Simulation summary

hybrid DFT (HSE06) predicts that W on Hf's site in HfO2 (Pca21) (charge -2, spin 1, about C1 symmetry, nucleus: Hf with 7 O at 2.04 to 2.30 Å and 1 W at 2.88 Å, 2.88 Å from the atom with the most spin) (remark: hardly checked against measurements for such a metal; this charge is never the stable one; the electron may be partly the host's own; the isotropic part lacks core polarization) has a principal ¹⁷⁷Hf hyperfine value (smallest in size) of -8.26 MHz, a principal ¹⁷⁷Hf hyperfine value (middle in size) of -8.63 MHz and a principal ¹⁷⁷Hf hyperfine value (largest in size) of -11.3 MHz.